Calculated properties

Formula, Space group, System, Theory, Result
SnSi3, P-4m2, +1.5% biaxial strain in the (001) plane, r²SCAN, lattice constant a 4.093 Å; lattice constant c 5.686 Å; density 3.538 g/cm³; mean distance to the nearest neighbour 2.455 Å; shortest distance from Si to its first shell of neighbours 2.415 Å; longest distance from Si to its first shell of neighbours 2.574 Å
NaZnSb, P4/nmm, at 2 GPa, PBE+SOC, density of states within about 0.2 eV of the Fermi level 0.085 states/eV per atom
NiAs-type NiTe, P63/mmc, -, r²SCAN, resistivity from phonons at 300 K (in the basal plane) 21.72 μΩ cm; resistivity from phonons at 300 K (along c) 15.57 μΩ cm; electron-phonon coupling constant λ 0.526; electrons' mean free path at 300 K 5.372 nm
Ti2YN, P63/mmc, -, PBEsol, lowest optical phonon at the zone centre (negative if imaginary) -47.50 cm⁻¹